First-principles data

According to RPBE//r2SCAN+rVV10, the etch step (*Ge)2(*GeH)GeH + HF(g) → (*Ge)2GeHF + *GeH2 (HF breaking the Ge-Ge dimer bond) on (2×1)-reconstructed Ge(100) surface with each dimer atom capped by a single H (1.28 nm² cell) (remark: not checked against measurements) has an adsorption energy before reaction (negative if bound) of 0.02 eV and a reaction energy (from the separated reactants to the product) of 0.02 eV.

According to ωB97M-V//r2SCAN+rVV10, the etch step (*Si)2SiCl2 + HCl(g) → (*Si)SiCl3 + *SiH (HCl breaking the Si-Si back bond; once the site has reacted with 1 HCl) on mono-H-terminated Si(100)-(2×1) (one H bonded to each dimer atom) (1.18 nm² cell) (remark: not checked against measurements) has an adsorption energy before reaction (negative if bound) of -0.16 eV and a reaction energy (from the separated reactants to the product, at the best site found) of -0.67 eV.

According to HSE06-D3(BJ)//r2SCAN+rVV10, the etch step CF4(g) → CF3 (on 1 Hf and 1 O) + F (on 2 Hf) (CF4 breaking its C-F bond) on clean (001)-oriented slab of monoclinic HfO₂ (1.06 nm² cell) (remark: not checked against measurements; the surface is metastable, as it has a lower form) has an adsorption energy before reaction (negative if bound) of -0.24 eV and a reaction energy (from the separated reactants to the product) of -2.81 eV.

At the HSE06-D3(BJ)//r2SCAN+rVV10 level, the reaction BH3(g) → BH2* + H* (dissociative adsorption) at two neighbouring atoms of a step's edge (bare C and bare C) on H-precovered 4H-SiC(0001) surface with bilayer steps, bare only where the reaction needs open sites (2.62 nm² cell) (remark: not checked against measurements) shows an adsorption energy before reaction (negative if bound) of -0.93 eV and a reaction energy (from the separated reactants to the product) of -4.66 eV.

According to HSE06-D3(BJ)//r2SCAN+rVV10, the reaction Mg(C5H5)2(g) + H* → MgC5H5* + C5H6(g) (exchange with a surface group; the molecule's C atom bonds to the surface group's H atom, and the rest of the molecule stays on the surface) at a surface N adatom on 2×2-reconstructed InN(0001) surface with N adatoms and H coverage (1.30 nm² cell) (remark: not checked against measurements) has an adsorption energy before reaction (negative if bound) of -1.44 eV, a reaction energy (from the separated reactants to the separated products) of 0.61 eV, a reaction energy (from the separated reactants to the adsorbed products, before desorption) of -0.18 eV and a desorption energy of the gaseous product of 0.79 eV.

At the HSE06-D3(BJ)//r2SCAN+rVV10 level, the ligand transfer F* + CCl4 → Cl* + CFCl3, which hands Cl to a top Al atom (originally bonded to 3 O and 3 F) on fluorinated α-Al₂O₃(0001) with 15.3 F/nm² (1.37 nm² cell) (remark: not checked against measurements) shows an adsorption energy before reaction (negative if bound) of -0.38 eV and a reaction energy (from the separated reactants to the separated products, in the surface's lowest form found) of 0.77 eV.

At the ωB97M-V//r2SCAN+rVV10 with a CCSD(T) cluster correction level, the etch step (*O)3Si(OH) + COF2(g) → (*O)3SiF + COF(OH)(g) (COF2 replacing OH) on α-cristobalite SiO₂(101) with 4.9 Q3 silanols per nm² (1.63 nm² cell) (remark: not checked against measurements) shows an adsorption energy before reaction (negative if bound) of -0.42 eV, a reaction energy (from the separated reactants to the separated products) of -0.73 eV, a reaction energy (from the separated reactants to the adsorbed products, before desorption) of -1.42 eV and a desorption energy of the gaseous product of 0.69 eV.

At the HSE06-D3(BJ)//r2SCAN+rVV10 level, the reaction SiH4(g) → SiH3* + H* (dissociative adsorption) at the two atoms of one dimer (bare Ge and bare Ge) on clean Si(001) 2×1 (2.36 nm² cell) (remark: not checked against measurements) shows an adsorption energy before reaction (negative if bound) of -0.53 eV and a reaction energy (from the separated reactants to the product) of -1.71 eV.

At the ωB97M-V//r2SCAN+rVV10 level, the reaction GaH(g) + H* → GaH2* (insertion in a surface bond) at a surface Al atom on H-passivated AlN(0001) (H on three top atoms in four, 1.00 nm² cell) (remark: not checked against measurements) shows an adsorption energy before reaction (negative if bound) of -2.61 eV and a reaction energy (from the separated reactants to the product) of -2.60 eV.

According to r2SCAN+rVV10, the reaction Sb(CH3)3(g) → Sb(CH3)2* + CH3* (dissociative adsorption; Sb(CH3)2 goes to the In atom and CH3 to the P atom) at the two atoms of one dimer (bare In and bare P) on clean InP(001) with the (2×4) mixed-dimer reconstruction (2.77 nm² cell) (remark: not checked against measurements) has an adsorption energy before reaction (negative if bound) of -0.82 eV and a reaction energy (from the separated reactants to the product) of -1.16 eV.

At the HSE06-D3(BJ)//r2SCAN+rVV10 level, the reaction Hf(NMe2)4 → Hf(NMe2)3* + NMe2* (dissociative adsorption) on bare MgO(100) (1.41 nm² cell) (remark: not checked against measurements) shows an adsorption energy before reaction (negative if bound) of -2.35 eV.

At the r2SCAN+rVV10 level, the reaction O-H* + Zr(NEtMe)4 → O-Zr(NEtMe)3* + HNEtMe (first ligand exchange) on hydroxylated (-111) surface of monoclinic ZrO₂, bearing 4.5 bridging OH groups per square nanometre (1.33 nm² cell) (remark: not checked against measurements) shows an adsorption energy before reaction (negative if bound) of -2.37 eV, a reaction energy (from the separated reactants to the separated products) of -2.35 eV, a reaction energy (from the separated reactants to the separated products, at the best site found) of -3.16 eV, a reaction energy (from the separated reactants to the adsorbed products, before desorption) of -3.01 eV and a desorption energy of the gaseous product of 0.66 eV.

At the r2SCAN+rVV10 level, the reaction GaCl3(g) → GaCl2* + Cl* (dissociative adsorption; GaCl2 goes to the N atom and Cl to the Ga atom) at two bonded surface atoms (bare Ga and bare N) on clean GaN(10-10) (1.32 nm² cell) (remark: not checked against measurements) shows an adsorption energy before reaction (negative if bound) of -3.25 eV.

At the HSE06-D3(BJ)//r2SCAN+rVV10 level, the reaction O-GaMe2* + H2O → O-GaMe(OH)* + CH4 (co-reactant's ligand exchange; following O-H* + GaMe3 → O-GaMe2* + CH4; the grafted Ga is bonded to one O and one OH of the surface) on hydroxylated wurtzite ZnO(0001), with 5.6 bridging OH per nm² (1.08 nm² cell) (remark: not checked against measurements; the polar slab has an unscreened field) shows an adsorption energy before reaction (negative if bound) of -1.22 eV, a reaction energy (from the separated reactants to the separated products) of -1.21 eV, a reaction energy (from the separated reactants to the separated products, at the best site found) of -1.32 eV, a reaction energy (from the separated reactants to the adsorbed products, before desorption) of -1.47 eV and a desorption energy of the gaseous product of 0.26 eV.

According to RPBE//r2SCAN+rVV10, the reaction PH3(g) + CH3* → PH2* + CH4(g) (exchange with a surface group; the molecule's H atom bonds to the surface group's C atom, and the rest of the molecule stays on the surface) at a surface Ga atom on otherwise clean GaAs(001)-c(4×4)α (a neighbouring As bears H, the dimer is the middle one of its block, 1.28 nm² cell) (remark: not checked against measurements) has an adsorption energy before reaction (negative if bound) of -0.15 eV, a reaction energy (from the separated reactants to the separated products) of 0.11 eV, a reaction energy (from the separated reactants to the adsorbed products, before desorption) of 0.21 eV and a desorption energy of the gaseous product of -0.11 eV.

At the HSE06-D3(BJ)//r2SCAN+rVV10 level, the reaction SiH3CH3(g) → SiH2CH3* + H* (dissociative adsorption) at the two atoms of one dimer (bare Si and bare Si) on clean Si(001)-2×1 with one Ga atom just underneath the site (2.36 nm² cell) (remark: not checked against measurements) shows an adsorption energy before reaction (negative if bound) of -0.73 eV and a reaction energy (from the separated reactants to the product) of -2.40 eV.

At the ωB97M-V//r2SCAN+rVV10 level, the etch step (*N)Si(OH)3 + HF(g) → *NH + SiF(OH)3(g) (HF breaking the last Si-N back bond; once the site has reacted with 2 H2O) on β-Si₃N₄(0001) with a NH₂ coverage of 6.0 nm⁻² and a NH coverage of 6.0 nm⁻² (1.50 nm² cell) (remark: not checked against measurements) shows an adsorption energy before reaction (negative if bound) of -0.77 eV, a reaction energy (from the separated reactants to the separated products) of -0.51 eV, a reaction energy (from the separated reactants to the adsorbed products, before desorption) of -1.67 eV and a desorption energy of the gaseous product of 1.16 eV.

According to RPBE//r2SCAN+rVV10, the ligand transfer F* + TiCl4 → Cl* + TiFCl3, which hands Cl to a top Zn atom (originally bonded to 5 F) on (110)-oriented ZnF₂ surface (1.65 nm² cell) (remark: not checked against measurements) has an adsorption energy before reaction (negative if bound) of 0.17 eV, a reaction energy (from the separated reactants to the separated products) of -0.18 eV, a reaction energy (from the separated reactants to the adsorbed products, before desorption) of 1.60 eV and a desorption energy of the gaseous product of -1.78 eV.

According to rev-vdW-DF2//r2SCAN+rVV10, the ligand transfer F* + Al(CH3)3 → CH3* + AlF(CH3)2, which hands CH3 to a top Sn atom (originally bonded to 6 F) on (001)-oriented SnF₄ surface (1.65 nm² cell) (remark: not checked against measurements; its electronic state is in doubt) has an adsorption energy before reaction (negative if bound) of -0.67 eV.